Computed values

With r²SCAN+D3(BJ), we obtain for a neutral C-on-N antisite in HgC4N2H4Br2 [C2/m] (26-atom cell) a mean outward relaxation of the nearest neighbours around the defect of 0.039 Å and a largest host-atom relaxation distance of 0.146 Å.
Calculations on a neutral F interstitial in Cs2TcF6 [P-3m1] (27-atom cell, from the pure elements) with GGA-PBEsol yield a formation enthalpy of -2.12 eV.
Calculations on a neutral S vacancy in Hf2Zr2SSe7 [P3m1] (48-atom cell) with r²SCAN+D3(BJ) (remark: doubtful: the moment doesn't fit the electron count, so bands are partly filled on this k-mesh) yield a total spin magnetic moment of the cell of 1.125 μ_B and a max. atomic spin moment m$_s$ of 0.124 μ_B.
Calculations on a (100) film of Mg2Ru2Sn (about 10 Å thick (on the ordered crystal's own axes), with Ag for the outermost Mg) with HSE06 hybrid DFT yield a spin polarization near the Fermi level of -13.32 % and a max. atomic spin moment m$_s$ of 1.780 μ_B.
Calculations on TaIrO$_4$(100) [No. 12] (5.9-Å-thick slab) with MACE-MPA-0 (machine-learned potential) yield a specific surface energy of 0.93 J/m².
Calculations on FePt$_2$Ni$_6$(001) [No. 12] (14.4-Å-thick slab) with GGA-PBEsol yield a work function Φ of 5.06 eV.
With SevenNet-l3i5 (machine-learned potential), we obtain for La$_4$B$_2$O$_4$N [No. 8] a Hill-averaged shear modulus G$_H$ of 46.04 GPa, a VRH Young's modulus of 121.8 GPa, a highest Γ-point phonon frequency of the simulation cell of 1185 1/cm, an energy relative to the composition-weighted average of La$_4$B$_2$N$_5$ and La$_4$B$_2$O$_5$ in their C2/m forms of -34.09 meV/atom, a VRH Poisson's ratio of 0.322 and an aggregate compressional wave velocity V$_P$ of 5.085 km s⁻¹.
Calculations on Cd4Hg2MgZnTe8 [P1] with HSE06 hybrid DFT yield an energy relative to the composition-weighted average of Cd$_2$HgZnTe$_4$ and Cd$_2$HgMgTe$_4$ in their Cm forms of 0.563 meV/atom.
With HSE06 hybrid DFT, we obtain for a neutral F interstitial in BSiPN4 [R3] (49-atom cell, from the pure elements) (remark: doubtful: it includes the strain energy of another functional's geometry) a formation enthalpy of -0.66 eV.
Calculations on the (100) surface of AgGaO2 [Pna21] (10.9 Å film) with SCAN+rVV10 yield an E$_{vac}$ − E$_{VBM}$ of 5.74 eV.
With GGA-PBEsol, we obtain for KNa$_3$Ag$_2$SbBi [No. 6] (remark: doubtful) a ⟨ε$_∞$⟩ of 12.54 and a static refractive index n(0) averaged over directions of 3.541.
With DFT-LDA, we obtain for HfZn$_3$Al$_3$ [No. 166] a calculated bandgap energy of 0.00 eV.
With DFT-LDA, we obtain for the (001) surface of NbW [P4/nmm] (19.4 Å film) (remark: doubtful: it includes the strain energy of another functional's geometry) a specific surface energy of 3.28 J/m².
With HSE06 hybrid DFT, we obtain for the (11-20) surface of NaRhS2 [P-3m1] (5.4 Å film) a CBM depth below vacuum of 4.80 eV.
With PBEsol+SOC, we obtain for Pu$_4$AsP$_3$ [No. 221] a density of states within about 0.4 eV of the Fermi energy of 2.487 states/eV per atom, a max. atomic spin moment m$_s$ of 4.392 μ_B, a largest orbital moment magnitude on any atom of 2.914 μ_B and an energy relative to the composition-weighted average of PuAs and PuP in their Fm$\bar{3}$m forms of 14.16 meV/atom.
With r²SCAN+SOC, we obtain for the (101) surface of W5RuPt4 [P4/mmm] (10.8 Å film) a work function Φ of 4.94 eV.
Calculations on the point defect $\mathrm{v_{Zr}}^{×}$ (next to 12 Cr and 4 Zr) in Zr$_3$Cr$_8$Al [No. 156] (36-atom supercell, elemental reference states) with DFT-LDA (remark: doubtful: it includes the strain energy of another functional's geometry) yield a formation enthalpy of 4.88 eV.
Calculations on Ag$_3$Cu$_2$(110) [No. 139] (7.9-Å-thick slab) with optPBE-vdW yield a density of states within about 0.2 eV of the Fermi energy of 0.274 states/eV per atom.
With HSEsol, we obtain for Ta2Ru5Rh [Amm2] a density of states within about 0.4 eV of the Fermi energy of 0.713 states/eV per atom and an energy relative to the composition-weighted average of TaRh$_3$ and TaRu$_3$ in their P63/mmc forms of -12.02 meV/atom.
With PBEsol+SOC, we obtain for the point defect $\mathrm{Ce_{Ba}}$ in orthorhombic perovskite barium titanate (on 1 of 6 sublattice sites) (remark: doubtful: the moment doesn't fit the electron count, so bands are partly filled on this k-mesh) a total spin magnetic moment of the cell of 0.866 μ_B, a max. atomic spin moment m$_s$ of 0.817 μ_B and a largest orbital moment magnitude on any atom of 0.700 μ_B.
Calculations on the (100) surface of PrCu2Sn2 [P4/nmm] (6.6 Å film) with PBEsol+SOC yield a work function Φ of 3.75 eV.
With PET-OMAD-S (machine-learned potential), we obtain for Mg$_4$In$_3$Ga(110) [No. 123] (6.8-Å-thick slab) a specific surface energy of 0.62 J/m².
Calculations on the point defect $\mathrm{Cd_{In}}$ (site 1 of 2) in In$_3$Ga$_2$AlAs$_6$ [No. 5] (with 11.1% cadmium) with r2SCAN meta-GGA yield a unit-cell parameter a of 13.24 Å, a b-axis lattice constant of 5.847 Å, a lattice constant c of 8.346 Å, an average nearest-neighbor distance at the 4-coordinate dopant site of 2.613 Å and a per-atom volume change ΔV/V$_0$ of -0.214 %.
Calculations on the point defect $\mathrm{v_{Cu}}^{×}$ (3-fold site) in Cu$_8$O$_7$ [No. 119] (cell size N$_{atoms}$ = 30) with r2SCAN meta-GGA (remark: doubtful) yield a spin polarization near the Fermi level of 2.95 % and a total spin magnetic moment of the cell of 10.45 μ_B.